compound & case & method & remark & lower limit of log10 of the uptake rate on TiN(100) over that on Si3N4 (150 °C) & lower limit of log10 of the uptake rate on TiN(100) over that on Si3N4 (250 °C) & lower limit of log10 of the uptake rate on TiN(100) over that on Si3N4 (350 °C) & upper limit of log10 of the uptake rate on TiN(100) over that on Si3N4 (150 °C) & upper limit of log10 of the uptake rate on TiN(100) over that on Si3N4 (250 °C) & upper limit of log10 of the uptake rate on TiN(100) over that on Si3N4 (350 °C) \\
\hline
pristine TiN(100) compared to amorphous Si$_3$N$_4$ bearing NH$_2$ (4.3 nm⁻²) and NH (4.3 nm⁻²) & initial uptake of (1-ethyl-1,4-cyclohexadiene)(ethylbenzene)ruthenium after the inhibitor trimethoxy(propyl)silane (100 Pa; a full layer wherever it stays), partial pressure of the precursor: 10 Pa & transition-state theory on optB88-vdW//r2SCAN+rVV10 (no better than guessing on published processes) & r2SCAN+rVV10 missed its lab check on sticking probabilities; first steps on ideal surfaces, not a film's selectivity; one patch of a glass that a learned potential made; the limits are for a further step that takes 1 s or no time; the slab has a lower form; this approach missed its lab check on selectivity & -12.7 & 5.0 & 4.4 & -6.1 & 8.8 & 6.5 \\